W (Pm-3n) / GGA-PBE / bulk modulus B 298 GPa; vs experiment: W (Im-3m): bulk modulus = 311 GPa (293 K)
orthorhombic Be2 N3 P1 (No. 36) / GGA-PBE / bulk modulus B 217 GPa
CaCu5-type LaNi5 / r²SCAN / bulk modulus B 147 GPa; vs experiment: bulk modulus = 127 GPa (hexagonal)
tetragonal Ba1 Te3 Tl4 (No. 140) / r2SCAN+rVV10 / bulk modulus B 28 GPa
rhombohedral B1 S1 Zr2 (No. 166) / r²SCAN / bulk modulus B 144 GPa
tetragonal K1 P1 Pt2 (No. 129) / r²SCAN / bulk modulus B 53 GPa
orthorhombic Ni1 Sc1 Zn1 (No. 62) / GGA-PBE / bulk modulus B 103 GPa
tetragonal Cl4 Nb1 O1 Rb1 (No. 75) / r²SCAN / bulk modulus B 17 GPa
trigonal F2 K1 N3 P2 (No. 157) / r²SCAN / bulk modulus B 39 GPa
orthorhombic Ba1 Ni1 O2 (No. 63) / r2SCAN+rVV10 / bulk modulus B 89 GPa
rhombohedral Cs1 La1 Te2 (No. 166) / r2SCAN+rVV10 / bulk modulus B 28 GPa
Ruddlesden–Popper Sr3V2O7 / r²SCAN / bulk modulus B 159 GPa
tetragonal Ag2 Pd1 Ti6 (No. 139) / r²SCAN / bulk modulus B 129 GPa
tetragonal Au1 Ge1 La1 Pd1 Sn1 (No. 129) / r²SCAN / bulk modulus B 98 GPa
tetragonal Be5 N10 P4 (No. 81) / GGA-PBE / bulk modulus B 208 GPa
defect pyrochlore CsTaTeO6 (No. 74) / r²SCAN / bulk modulus B 134 GPa